According to r²SCAN+DMFT on the frontier bands at 600 K, paramagnetic, the cesium ruthenium oxide Cs2RuO4 (space group Pnma) (bands: r2scan, kelvin: 600) has a paramagnet's gap by DMFT on the frontier bands of 4.73 eV and a paramagnet's lasting local moment along one axis by DMFT on the frontier bands of 2 μB.
According to r²SCAN+DMFT on the frontier bands at 600 K, paramagnetic, SrRuO4 (space group I41/a) (bands: r2scan, kelvin: 600) has a paramagnet's gap by DMFT on the frontier bands of 3.6 eV and a paramagnet's lasting local moment along one axis by DMFT on the frontier bands of 2 μB.